Computed values

revTPSS predicts that PbHfB (space group P-3m1) has an average volume per atom of 17.6 A^3/atom.
r2SCAN+U gives FeBaSi3O9 (space group Cc) an average volume per atom of 13.2 A^3/atom.